{"formula": "Cu8Mg3Zn", "sg": "R3m, No. 160", "xc": "r²SCAN", "volume-normalised absorption cross-section of a small spherical particle in water over 400–700 nm [μm²/μm³]": 23, "volume-normalised absorption cross-section of a small spherical particle in water over 700–1350 nm [μm²/μm³]": 1.4}
{"formula": "GeS2Te3Y6", "sg": "C2/m, No. 12", "xc": "r2SCAN+rVV10", "volume-normalised absorption cross-section of a small spherical particle in water over 400–700 nm [μm²/μm³]": 18, "volume-normalised absorption cross-section of a small spherical particle in water over 700–1350 nm [μm²/μm³]": 13}
{"formula": "Cu4Si4Sr3", "sg": "Immm, No. 71", "xc": "r²SCAN", "volume-normalised absorption cross-section of a small spherical particle in water over 400–700 nm [μm²/μm³]": 25, "volume-normalised absorption cross-section of a small spherical particle in water over 700–1350 nm [μm²/μm³]": 8.7}
{"formula": "La6Se5", "sg": "C2/m, No. 12", "xc": "r2SCAN+rVV10", "volume-normalised absorption cross-section of a small spherical particle in water over 400–700 nm [μm²/μm³]": 35, "volume-normalised absorption cross-section of a small spherical particle in water over 700–1350 nm [μm²/μm³]": 12}
{"formula": "Dy2Pd2In", "sg": "P4/mbm", "xc": "r²SCAN", "volume-normalised absorption cross-section of a small spherical particle in water over 400–700 nm [μm²/μm³]": 19, "volume-normalised absorption cross-section of a small spherical particle in water over 700–1350 nm [μm²/μm³]": 6.4}
{"formula": "IrNi2Zn4", "sg": "I4/mmm, No. 139", "xc": "r²SCAN", "volume-normalised absorption cross-section of a small spherical particle in water over 400–700 nm [μm²/μm³]": 23, "volume-normalised absorption cross-section of a small spherical particle in water over 700–1350 nm [μm²/μm³]": 5.8}
{"formula": "Ag2AuSbSe4", "sg": "I-4", "xc": "r2SCAN+rVV10", "volume-normalised absorption cross-section of a small spherical particle in water over 400–700 nm [μm²/μm³]": 10, "volume-normalised absorption cross-section of a small spherical particle in water over 700–1350 nm [μm²/μm³]": 7.4}
{"formula": "IrZn4", "sg": "I4/m, No. 87", "xc": "r²SCAN", "volume-normalised absorption cross-section of a small spherical particle in water over 400–700 nm [μm²/μm³]": 13, "volume-normalised absorption cross-section of a small spherical particle in water over 700–1350 nm [μm²/μm³]": 5.3}
{"formula": "Au3Ba2Ge4Pd", "sg": "P-4m2, No. 115", "xc": "r²SCAN", "volume-normalised absorption cross-section of a small spherical particle in water over 400–700 nm [μm²/μm³]": 24, "volume-normalised absorption cross-section of a small spherical particle in water over 700–1350 nm [μm²/μm³]": 6.2}
{"formula": "Ba4I2SeTe", "sg": "P2/m, No. 10", "xc": "r2SCAN+rVV10", "volume-normalised absorption cross-section of a small spherical particle in water over 400–700 nm [μm²/μm³]": 4.7, "volume-normalised absorption cross-section of a small spherical particle in water over 700–1350 nm [μm²/μm³]": 37}
{"formula": "As4CaRu6", "sg": "P-6m2, No. 187", "xc": "r²SCAN", "volume-normalised absorption cross-section of a small spherical particle in water over 400–700 nm [μm²/μm³]": 13, "volume-normalised absorption cross-section of a small spherical particle in water over 700–1350 nm [μm²/μm³]": 5.1}
{"formula": "PdRhSnZn", "sg": "I-4m2, No. 119", "xc": "r²SCAN", "volume-normalised absorption cross-section of a small spherical particle in water over 400–700 nm [μm²/μm³]": 19, "volume-normalised absorption cross-section of a small spherical particle in water over 700–1350 nm [μm²/μm³]": 8.3}
{"formula": "Ba2AlGe3", "sg": "Pmm2", "xc": "r²SCAN", "volume-normalised absorption cross-section of a small spherical particle in water over 400–700 nm [μm²/μm³]": 15, "volume-normalised absorption cross-section of a small spherical particle in water over 700–1350 nm [μm²/μm³]": 12}
{"formula": "Mo7Ta3", "sg": "C2/m, No. 12", "xc": "r²SCAN", "volume-normalised absorption cross-section of a small spherical particle in water over 400–700 nm [μm²/μm³]": 11, "volume-normalised absorption cross-section of a small spherical particle in water over 700–1350 nm [μm²/μm³]": 3.8}
{"formula": "Ca2Cu2Ir", "sg": "C2/c, No. 15", "xc": "r²SCAN", "volume-normalised absorption cross-section of a small spherical particle in water over 400–700 nm [μm²/μm³]": 20, "volume-normalised absorption cross-section of a small spherical particle in water over 700–1350 nm [μm²/μm³]": 6.3}
{"formula": "Ge3Pt4Si", "sg": "Pm, No. 6", "xc": "r²SCAN", "volume-normalised absorption cross-section of a small spherical particle in water over 400–700 nm [μm²/μm³]": 11, "volume-normalised absorption cross-section of a small spherical particle in water over 700–1350 nm [μm²/μm³]": 6.5}
{"formula": "Ca3In", "sg": "P63/mmc", "xc": "r²SCAN", "volume-normalised absorption cross-section of a small spherical particle in water over 400–700 nm [μm²/μm³]": 30, "volume-normalised absorption cross-section of a small spherical particle in water over 700–1350 nm [μm²/μm³]": 4.9}
{"formula": "Ag2CuInSe4", "sg": "I-42m, No. 121", "xc": "r²SCAN", "volume-normalised absorption cross-section of a small spherical particle in water over 400–700 nm [μm²/μm³]": 15, "volume-normalised absorption cross-section of a small spherical particle in water over 700–1350 nm [μm²/μm³]": 10}
{"formula": "IrSnY2", "sg": "P4/mmm, No. 123", "xc": "r²SCAN", "volume-normalised absorption cross-section of a small spherical particle in water over 400–700 nm [μm²/μm³]": 16, "volume-normalised absorption cross-section of a small spherical particle in water over 700–1350 nm [μm²/μm³]": 4.9}
{"formula": "RhV2S6", "sg": "C2/m", "xc": "r2SCAN+rVV10", "volume-normalised absorption cross-section of a small spherical particle in water over 400–700 nm [μm²/μm³]": 11, "volume-normalised absorption cross-section of a small spherical particle in water over 700–1350 nm [μm²/μm³]": 3.5}
{"formula": "Nb8PdGe2Sb4", "sg": "I-42m", "xc": "r²SCAN", "volume-normalised absorption cross-section of a small spherical particle in water over 400–700 nm [μm²/μm³]": 13, "volume-normalised absorption cross-section of a small spherical particle in water over 700–1350 nm [μm²/μm³]": 4.3}
{"formula": "Ag4SrZn2", "sg": "I4/mmm, No. 139", "xc": "r²SCAN", "volume-normalised absorption cross-section of a small spherical particle in water over 400–700 nm [μm²/μm³]": 23, "volume-normalised absorption cross-section of a small spherical particle in water over 700–1350 nm [μm²/μm³]": 3.5}
{"formula": "NiZnGe", "sg": "P4/nmm", "xc": "r²SCAN", "volume-normalised absorption cross-section of a small spherical particle in water over 400–700 nm [μm²/μm³]": 17, "volume-normalised absorption cross-section of a small spherical particle in water over 700–1350 nm [μm²/μm³]": 7.2}
{"formula": "YPdAs", "sg": "P-62m", "xc": "r²SCAN", "volume-normalised absorption cross-section of a small spherical particle in water over 400–700 nm [μm²/μm³]": 11, "volume-normalised absorption cross-section of a small spherical particle in water over 700–1350 nm [μm²/μm³]": 3.1}